Computed values

According to PBE, an Ag dopant on a Cd site (site 2 of 2) in MgCd₂Zn₃O₆ in P3m1, #156 (1 out of 6) has an a of 3.369 Å, a lattice constant c of 16.77 Å, a mean distance between the dopant and its 4 nearest neighbours of 2.233 Å and a lattice volume change on a per-atom basis of -0.584 %.

At the PBEsol level, an O dopant on a N site in In₂NAs in P3m1, #156 (1 out of 9) shows an a of 3.890 Å, a lattice constant c of 6.536 Å, a mean distance between the dopant and its 4 nearest neighbours of 2.352 Å and a lattice volume change on a per-atom basis of 0.901 %.

At the PBE+D3(BJ) level, a Zn dopant on a Ga site in In₃GaSe₃S in P3m1, #156 (1 out of 4) shows an a of 3.925 Å, a lattice constant c of 16.26 Å, a mean distance between the dopant and its 4 nearest neighbours of 2.480 Å and a lattice volume change on a per-atom basis of -1.074 %.

At the PBE level, a Zn dopant on an In site in InGaN₂ in P3m1, #156 (1 out of 9) shows an a of 3.372 Å, a lattice constant c of 5.556 Å, a mean distance between the dopant and its 4 nearest neighbours of 2.041 Å and a lattice volume change on a per-atom basis of -1.637 %.